First-principles data

Q: What does PBEsol give for trigonal MnPtCu (space group P3m1, trigonal) (remark: not the ground state)?
A: The heat of formation is 0.03 eV per atom.

Q: What does PET-OMat-S (machine-learned potential) give for monoclinic Sc2InAl3N6 (space group Cm, monoclinic)?
A: The heat of formation is -1.12 eV per atom.

Task: estimate the r2SCAN result for CaHfO2F2 (space group R3m) (remark: doubtful: it includes the strain energy of another functional's geometry).
Answer: heat of formation -3.84 eV per atom

Task: estimate the PBE+U result for orthorhombic CoGaF5 (space group Cmcm, orthorhombic).
Answer: heat of formation -2.64 eV per atom

Task: estimate the PBE result for trigonal Cd7ZnSe8 (space group P3m1, trigonal).
Answer: heat of formation -0.66 eV per atom

Task: estimate the PBE result for orthorhombic Sm2Co3Ga9 (space group Cmcm, orthorhombic).
Answer: heat of formation -0.47 eV per atom

Task: estimate the SCAN result for orthorhombic In7P5As2 (space group Imm2, orthorhombic) (Imm2 atomic arrangement with 43% mixed pairs) (remark: doubtful: it includes the strain energy of another functional's geometry).
Answer: heat of formation -0.33 eV per atom

Q: What does r2SCAN give for CsRbHfCl6 (space group F-43m) (remark: doubtful: it includes the strain energy of another functional's geometry)?
A: The heat of formation is -2.31 eV per atom.